LDA gives tetragonal Ca-Mg-Y compound Ca2Mg5Y (I4/mmm, #139) a theoretical band gap of 0.00 eV.

HSE12 predicts that the (11-20) facet of hexagonal scandium vanadium boride ScVB4 (P6/mmm, #191) (4.5-Å-thick slab) has a theoretical band gap of 0.00 eV.